First-principles data

GeSi5N8 (I-4), (110) biaxial strain, ε = +1% by HSE06@PBE -> theoretical minimum direct band gap 5.041 eV
cubic TiSrO3 (Pm-3m), external pressure of 4.5 GPa by HSE06 hybrid DFT -> theoretical minimum direct band gap 3.753 eV; vs experimental value: TiSrO3 (cubic perovskite, Pm-3m) at ambient pressure: smallest direct gap = 3.75 eV (Γ-Γ)